Calculated properties

rev-vdW-DF2 run on reaction MoCp(CO)2* → Mo(CO)2* + (Cp)* on Mo(110) precovered with 11.4 O per nm², periodic surface cell of 1.75 square nanometres (remark: the layer has a lower arrangement that the search missed; the barrier may be far too high, as the path may not begin at the reactant's lowest pose; the surface itself rearranges; the layer rearranges into a higher form than its reference, and a lower one may exist; the saddle is mainly another motion than the bond's breaking) finished: TS Mo···C distance (bond cleavage) = 3.19 Å, magnitude of the TS imaginary frequency with the slab atoms held fixed = 58 cm-1, Q_ads^TS (Bader, net) = 0.21 e, ZPE difference between transition state and initial state = -0.02 eV
rev-vdW-DF2 run on reaction Mo(Cp)* → Mo* + (Cp)* on Mo/Si-terminated tetragonal MoSi2(110) (remark: DFT didn't follow the whole path) finished: TS Mo···C distance (bond cleavage) = 3.19 Å, magnitude of the TS imaginary frequency with the slab atoms held fixed = 37 cm-1, Q_ads^TS (Bader, net) = -1.08 e, ZPE difference between transition state and initial state = -0.11 eV